Calculated properties

r²SCAN predicts that W (Im-3m, no. 229) has a DOS_bulk(E_F) of 0.370 states/(eV atom).

rev-vdW-DF2 predicts that SiBr(CH3)3 adsorbed on Mo(110) (remark: this method missed its lab check) has an E_ad (negative = bound) of -0.83 eV and a formation energy relative to CH4(g), SiH4(g), HBr(g) and H2(g) of -1.14 eV.

RPBE predicts that the N_i defect in C54-TiSi2 (lowest-energy structure on the migration pathway) (remark: a rival form or path lies close; not checked against measurements) has an algebraically smallest eigenvalue of P_ij, the elastic dipole tensor (positive if the crystal expands) of 0.9 eV, a median of the three elastic dipole tensor eigenvalues (positive when the crystal tends to expand) of 7.4 eV and a highest principal component of the elastic dipole tensor, P_max (positive for expansion of the host) of 17.3 eV.

ωB97M-V//r²SCAN+rVV10 predicts that the reaction SiHCl(g) + H* → SiH2Cl* (insertion in a surface bond) at a surface Si atom at a step's edge on H-covered 4H-SiC(000-1) with bilayer steps (2.62 nm² cell) (remark: not checked against measurements) has an activation barrier from the adsorbed state of 0.59 eV, a TS energy vs. separated reactants of -0.20 eV and a reverse activation energy of 1.72 eV.

PBE0-D3(BJ)//ωB97X-D3(BJ) gives the gas-phase dissociation WOCl4(PMe3) → WCl4(PMe3) + O (remark: not checked against measurements) a ΔE_diss(0 K) of 5.35 eV.

r²SCAN-D4//ωB97X-D3(BJ) gives the reaction of SiHCl3 with HCOOH to form SiHCl2OCHO and HCl in the gas phase (remark: the same calculation in ωB97M-V missed its lab check on activation energies) a 298 K activation enthalpy for the singlet channel measured from the separated-reactant asymptote of 55.8 kJ/mol.

RPBE//rev-vdW-DF2 predicts that COH adsorbed on Si-terminated tetragonal WSi2(112) (remark: the same calculation in rev-vdW-DF2 missed its lab check) has an E_f [CH4(g)/H2O(g)/H2(g) reference] of 2.46 eV.

r²SCAN gives an O atom (bonded to 3 Ga; 3.99 Å from the defect) at interstitial H (charge -1; as a hydroxyl; nearest metals Ga at 2.4 Å, In at 2.5 Å, In at 2.8 Å, Ga at 2.9 Å and Ga at 3.0 Å) in a-In-Ga-O (cation ratio In:Ga = 1:2) (remark: such values missed their lab check; a learned potential made the glass; it may ionize in a larger cell; metals trap two of the electrons, and in HSE06 such forms are almost never as stable as charge +1) a ¹⁷O C_Q of 3.81 MHz and an electric field gradient asymmetry parameter of 0.53.

PBEsol gives the band of the O-H stretch of weakly hydrogen-bonded OH bonded to Si (one mode per cell) on α-cristobalite SiO2(101) surface with 2.4 trimethylsiloxy and 2.4 OH groups per nm² (simulation cell of 1.6 nm²) (remark: not checked against measurements; one of several forms of this termination; rough, from few k-points) an integrated IR absorption intensity per cell, summed over both in-plane polarisations of 140 km/mol.

r²SCAN+rVV10 gives Hf(NMe2)4 adsorbed on bare monoclinic WO3(001) (not dissociated, surface concentration 0.92E14 cm-2) (remark: not checked against measurements; the gap nearly closes, so it's sensitive to the cell and method) an energy of adsorption, negative when adsorption is favorable of -2.64 eV.

scalar-relativistic r²SCAN gives an isolated system of one neutral arsenic atom and one neutral iodine atom (stationary As atom bombarded by I at the stated lab energy, classical treatment, repulsive wall only, lowest state found) (remark: not checked against measurements) a −(1/N)(dE/dx)_n at E = 269 eV of 634 eV Å², a −(1/N)(dE/dx)_n at E = 808 eV of 1180 eV Å², a −(1/N)(dE/dx)_n at E = 2694 eV of 2180 eV Å² and a −(1/N)(dE/dx)_n at E = 8081 eV of 3410 eV Å².

r²SCAN+rVV10//rev-vdW-DF2 predicts that CH3(ads) on (Al,Sc)-terminated Al3Sc(111) with C preadsorbed at 9.5 nm⁻² (A = 1.16 nm²) (remark: the same calculation in rev-vdW-DF2 missed its lab check on clean surfaces; the surface itself rearranges; the layer rearranges into a lower form than its reference; an adsorbed state may be short-lived; may include a further rebuilding of the surface) has an E_ad (negative = bound) of -2.13 eV and a ΔE_ads relative to the clean surface (positive = weaker adsorption) of -0.06 eV.